GaGe3Ni2 (No. 160); r²SCAN; bulk modulus 122 GPa
Ca6O8Ti (111) (No. 225); r²SCAN; surface energy 1.62 J/m²
Ba3BiNaO6 (No. 167); PBEsol; mean surface energy of the equilibrium shape 0.78 J/m²; share of the equilibrium shape on its main form of face 50 %; flatness of the equilibrium shape 1; elongation of the equilibrium shape 1.2; sphericity of the equilibrium shape 0.93; formation energy of a 5 nm particle -2.054 eV per atom
1T-MoS2 (01-11) (No. 164); r2SCAN+rVV10 (remark: perhaps lowered by a distortion); surface energy 0.30 J/m²
Al3CuO6 (No. 8); r2SCAN+U; volume 9.6 Å³ per atom
Pt5Te6 (R-3m); r2SCAN+D4; shear modulus 31 GPa; Young's modulus 79 GPa
Y2AlCr2F15 (R-3c); r²SCAN; bulk modulus 17 GPa
N4ScTi5 (10-2) (No. 12); r²SCAN; surface energy 1.83 J/m²
BiGdO18V6 (No. 1); r²SCAN; bulk modulus 37 GPa
Ca6Ga2O (No. 14); r²SCAN; bulk modulus 30 GPa
Ti3Cr2Tc2 (R-3m); r²SCAN; largest atomic moment 2.54 μB; magnetisation 0.00 T; size of the spin polarisation at Fermi level 0.00 %; lead of parallel spins over the best other order -203 meV per magnetic atom
TiTaMo (I4mm); r²SCAN; volume 16.7 Å³ per atom
Cd2In4Li3NaS10 (No. 4); HSE06; calculated band gap 3.04 eV
Ca3Sb2Sn2Te2 (No. 164); r2SCAN+rVV10; volume 31.1 Å³ per atom
Be2HgTe4Zn (No. 82); r2SCAN+rVV10; density 6.25 g/cm³; energy above competing phases 15 meV/atom; cohesive energy 2.92 eV/atom
IrPZr (No. 62); r²SCAN; calculated band gap 0.00 eV